| formula | space group | system | functional | calculated energy gap [eV] |
|---|---|---|---|---|
| PtGaAl2 | Cmcm | - | HSE | 0.0 |
| Sr6ZrO8 | Fm-3m | - | r²SCAN+D3(BJ) | 4.4 |
| HfNbN<sub>2</sub> | P-3m1 | 2:2 superlattice | HSE | 0.0 |
| Sn<sub>6</sub>SiO<sub>8</sub> | F-43m | - | DD-r²SCANH+SOC | 2.8 |